DFT results

geikielite (TiMgO3), Ru-on-Ti substitution, substituted fraction x = 1/14
functional: r2SCAN
net spin moment of the cell: 2 μB

Tl2MnSnTe4 (space group I-42m), neutral Sn vacancy, 32-atom cell
functional: PBEsol
remark: not the ground state
net spin moment of the cell: 16 μB
largest spin moment on one atom: 4.134 μB

NaLi2AsO4 (space group Pmn21), Pt substituting for Li, 25% Pt
functional: PBEsol
remark: doubtful
net spin moment of the cell: 0.181 μB
largest spin moment on one atom: 0.080 μB

HgO (space group P3221), Ir substituting for Hg, 1 in 12
functional: rVV10
remark: doubtful: the moment doesn't fit the electron count, so bands are partly filled on this k-mesh
net spin moment of the cell: 1.227 μB
largest spin moment on one atom: 0.683 μB

3R-InAgO2, Fe-on-In substitution, 14.3% Fe-doped
functional: PBEsol
net spin moment of the cell: 1.073 μB
largest spin moment on one atom: 1.068 μB

GaIn2Se2S (space group P3m1), neutral In-site vacancy (next to 1 Ga and 3 S), supercell of 36 atoms
functional: rVV10
remark: doubtful: the moment doesn't fit the electron count, so bands are partly filled on this k-mesh
net spin moment of the cell: 0.625 μB
largest spin moment on one atom: 0.053 μB

Mg2Si (space group Fm-3m), Cr-on-Mg substitution, substituted fraction x = 1/32
functional: r2SCAN+rVV10
net spin moment of the cell: 4.004 μB
largest spin moment on one atom: 3.821 μB

CoBaP2O7 (space group P-1), Ge-on-P substitution (site 1 of 2), substituted fraction x = 1/12
functional: WC
net spin moment of the cell: 19 μB
largest spin moment on one atom: 2.657 μB

BeCdZn2S4 (space group R3m), N substituting for S (next to 1 Be and 3 Zn), 1 in 16
functional: PBEsol
remark: doubtful
net spin moment of the cell: 0.311 μB
largest spin moment on one atom: 0.036 μB

beta′-MoO3, Zn-on-Mo substitution (site 2 of 2), substituted fraction x = 1/8
functional: PBEsol
net spin moment of the cell: 4 μB
largest spin moment on one atom: 1.101 μB

Au2Ba5O8 (space group I4/mmm), neutral O self-interstitial, supercell of 30 atoms
functional: r2SCAN+SOC
remark: doubtful: the moment doesn't fit the electron count, so bands are partly filled on this k-mesh
net spin moment of the cell: 1.528 μB
largest spin moment on one atom: 0.666 μB
largest orbital moment on one atom, in size: 0.010 μB

Cs3PdH5 (space group P4/mbm), neutral Cu interstitial, 36-atom cell
functional: r2SCAN+rVV10
net spin moment of the cell: 1 μB
largest spin moment on one atom: 0.151 μB

BaMnPtO6 (space group P312), neutral O interstitial, 27-atom cell
functional: PBEsol
net spin moment of the cell: 5 μB
largest spin moment on one atom: 1.772 μB

InSiTe3 (space group P-31m), Ru-on-In substitution, substituted fraction x = 1/6
functional: r2SCAN+rVV10
remark: doubtful
net spin moment of the cell: 0.500 μB
largest spin moment on one atom: 0.233 μB

Al2AsSb (space group P3m1), neutral Sb-site vacancy (site 1 of 2), supercell of 32 atoms
functional: r2SCAN+D3(BJ)-ATM
remark: doubtful
net spin moment of the cell: 0.902 μB

CdAuCsSe2 (space group C2/m), neutral Cd-site vacancy, supercell of 30 atoms
functional: DD-RSH-CAM
remark: doubtful
net spin moment of the cell: 2 μB